When hexagonal FrCdAs (francium cadmium arsenide) (space group P-6m2) is calculated with DFT-PBEsol, the elastic stiffness c33 is 37.95 GPa, the elastic stiffness c44 is 10.49 GPa, the maximum zone-centre vibrational frequency of the computational cell is 185.6 cm⁻¹, the Poisson's ratio (Voigt–Reuss–Hill average) is 0.262, the polycrystalline longitudinal sound velocity is 2.736 km/s and the speed of sound (shear waves, polycrystal) is 1.555 km/s.
We ran DFT-HSE06 on rhombohedral CsS2Sb (space group R3m) and found that its D_calc is 4.536 g/cc, its average nearest-neighbour interatomic distance is 2.954 Å, its a-axis length is 4.084 Å, its c lattice constant is 24.24 Å and its mean Sb–neighbor distance (6 nearest neighbors) is 2.790 Å.